Simulation summary

formula; space group; system; method; remark; result
Cd4ZnSe2Te3; Cm, monoclinic; -; DFT-HSE06; -; volume 31.3 Å³/atom
InSc4GeC2; P-6m2, hexagonal; neutral Ge self-interstitial, 32-site supercell, all Δμ = 0 relative to the elemental phases; PET-OMat-S (machine-learned potential); -; formation energy 1.43 eV
Ta4Ru3Al; P4/mmm; (110) surface, 4.2 Å film; PET-OMAD-S (machine-learned potential); -; surface energy 2.25 J/m2
Sc6GeS5; C2/m; -; MS0; -; density of states within about 0.4 eV of the Fermi level 0.420 states/eV per atom
La5CSe4; I4, tetragonal; neutral H interstitial, 40-atom simulation cell; optPBE-vdW; -; density of states within about 0.4 eV of the Fermi level 0.510 states/eV per atom
SrPSe3; P21/c, monoclinic; (100)-oriented surface, 11.5 Å thin film; DFT-HSE06; doubtful: it includes the strain energy of another functional's geometry; surface energy 0.20 J/m2
W2TaS6; Cm, monoclinic; -; r2SCAN+D3(BJ); -; formation energy -1.09 eV/atom
NiPt6Fe5; Cmmm, orthorhombic; neutral Fe on the Pt site (next to 6 Fe, 2 Ni and 4 Pt), 36-atom simulation cell; DFT-r2SCAN; -; "density of states within about 0.4 eV of the Fermi level 0.605 states/eV per atom; spin polarisation near the Fermi level -56.07 %; net spin moment of the cell 60.82 μB; largest spin moment on one atom 3.428 μB"
SrSbO3; C2/m, monoclinic; -; DFT-HSE06; -; mean distance from Sb to its 6 nearest neighbours 2.126 Å
ZnBa3N2O; P4/mmm, tetragonal; (110)-oriented surface, 11.5 Å thin film; r2SCAN+SOC; -; ionization energy 2.36 eV
V2BaO6; P21/c, monoclinic; -; HSEsol; -; calculated smallest direct gap 3.571 eV
Ga2In2PAs3; Pm, monoclinic; -; DFT-PBEsol; -; calculated gap between filled and empty levels 0.063 eV